r²SCAN+D3(BJ) predicts that the Sb_{Sn} defect (next to 6 Se) in TaSn2SSe5 (P3m1) (on 1 of 8 sublattice sites) has a substitution energy of 0.94 eV. r²SCAN+rVV10 gives the Zr_{Ti} defect (site 5 of 5) in HfTi5C2N4 (Pmm2) (on 1 of 20 sublattice sites) (remark: doubtful: it includes the strain energy of another functional's geometry) a substitution energy of 0.16 eV. TM gives As substituting for C (5-fold site) in rhombohedral Al4C3 (R-3m) (1 in 27) (remark: doubtful: it includes the strain energy of another functional's geometry) a substitution energy of 2.82 eV. SevenNet-0 (machine-learned potential) gives the Te_{S} defect (site 2 of 2) in a sheet of HfS2Br2 (on 1 of 12 sublattice sites) a substitution energy of 0.41 eV. r²SCAN+D3(BJ) predicts that the Cl_{S} defect in MgCdZn2S4 (I-42m) (on 1 of 20 sublattice sites) has a substitution energy of 1.56 eV. rev-vdW-DF2 predicts that the Sb_{Se} defect (site 3 of 4) in Hf2ZrSnSe8 (P2/m) (on 1 of 16 sublattice sites) has a substitution energy of 1.35 eV. MS-PBEl predicts that the Si_{Sb} defect (next to 4 Ga) in Ga3Al2P3Sb2 (R3m) (on 1 of 8 sublattice sites) (remark: doubtful: it includes the strain energy of another functional's geometry) has a substitution energy of 0.28 eV. GGA-PBEsol predicts that the Sb_{Se} defect (4-fold site) in PbCd3Se2Te2 (Cm) (on 1 of 8 sublattice sites) has a substitution energy of 1.69 eV. optPBE-vdW predicts that the Al_{Si} defect (site 4 of 6) in Si6Ge5Sn (Pm) (on 1 of 24 sublattice sites) (remark: doubtful: it includes the strain energy of another functional's geometry) has a substitution energy of 0.27 eV. GGA-PBEsol gives O substituting for N in Ca2CoNiN2 (P42/mnm) (1 in 8) a substitution energy of -2.22 eV. LDA predicts that Sn substituting for In (next to 2 As and 2 P) in In5P2As2Sb (Cm) (1 in 15) (remark: doubtful: it includes the strain energy of another functional's geometry) has a substitution energy of 0.98 eV. optB88-vdW gives the Li_{Cu} defect in CuAuF5 (C2/c) (on 1 of 4 sublattice sites) (remark: doubtful: it includes the strain energy of another functional's geometry) a substitution energy of -2.70 eV. MS-PBEl gives the Ti_{In} defect (4-fold site) in Ba2In2O5 (Ima2) (on 1 of 8 sublattice sites) (remark: doubtful: it includes the strain energy of another functional's geometry) a substitution energy of -4.45 eV. PET-OMat-S (machine-learned potential) predicts that the Ni_{Zn} defect (4-fold site) in CaZn3Al (I4mm) (on 1 of 15 sublattice sites) has a substitution energy of -0.10 eV. r²SCAN+SOC gives the Mg_{Ga} defect (site 1 of 4) in Ga6P2As3Sb (Pmm2) (on 1 of 12 sublattice sites) (remark: doubtful) a substitution energy of 0.31 eV. HSE gives the Cu_{Ru} defect in SrRu2SiP (I4mm) (on 1 of 10 sublattice sites) a substitution energy of 1.55 eV.